DFT results

CoSiTa in No. 216, temperature: 300, mass of: Co, mass: 28.0 by Boltzmann equation in r2SCAN, with Co's mass set to 28 => r2SCAN Boltzmann-transport lattice thermal conductivity κ_lat at room temperature, averaged over x, y and z, with the mass of one element artificially changed 63.25 W/(m K), largest principal value of the r2SCAN BTE lattice thermal conductivity tensor at room temperature with the mass of one element artificially altered 63.25 W/(m K), lattice thermal conductivity along the least conductive direction at room temperature (BTE, r2SCAN, one element's atomic mass modified) 63.25 W/(m K), lattice thermal conductivity anisotropy κ_max/κ_min at room temperature with one element's mass changed (BTE, r2SCAN) 1.00, isotopically pure average lattice thermal conductivity at room temperature (r2SCAN, BTE, one element's mass changed) 64.13 W/(m K), r²SCAN BTE mode-averaged phonon linewidth normalized by frequency at room temperature with mass substitution on one element 0.25 %
beta-B4NiO7, temperature: 300 by r2SCAN+U => four-phonon scattering fraction for heat-carrying modes at room temperature from the Boltzmann transport equation with r2SCAN+U 2.6 %, r2SCAN+U BTE phonon MFP at 50% thermal conductivity accumulation at room temperature 174.1 nm
CuO4Pd3 in No. 65, temperature: 300 by HSE (remark: without scattering by spins) => κph at room temperature along the most thermally conductive direction, from the BTE at the HSE06 level 99.18 W/(m K), average isotopically pure lattice thermal conductivity at room temperature (BTE, HSE06) 94.80 W/(m K), a-axis lattice thermal conductivity at room temperature (BTE, HSE06) 76.77 W/(m K), lattice thermal conductivity along the b axis at room temperature from the Boltzmann transport equation with HSE06 99.18 W/(m K), HSE06 κph(300 K) along the crystallographic c axis from the Peierls–Boltzmann equation 80.41 W/(m K)
Ni7O8 in Fm-3m, (100) surface by r²SCAN (remark: may be polar) => specific surface energy 1.20 J/m²